| Compound | Space group | Functional | Onset of direct absorption at 1 per μm [eV] | Calculated onset above band gap [eV] | Onset of direct absorption at 10 per μm [eV] | Direct absorption at 589 nm [per μm] | Efficiency of an ideal solar cell 0.5 μm thick by direct absorption [%] |
|---|---|---|---|---|---|---|---|
| potassium metathiosilicate | C2/m, no. 12 | r²SCAN+rVV10 shifted to the HSE06 gap | 4.41 | 0.64 | 4.98 | 0.00 | 0.0 |
| CsK2SrCl5 | Immm | r²SCAN+rVV10 shifted to the HSE06 gap | 6.16 | 0.26 | 7.19 | 0.00 | 0.0 |